- Mo(PF3)4 adsorbed on the Si-terminated (10-11) surface of hexagonal MoSi2: rev-vdW-DF2 (remark: this method missed its lab check) ΔE_form (ref. Mo(s), HF(g), PH3(g), H2(g)) -8.32 eV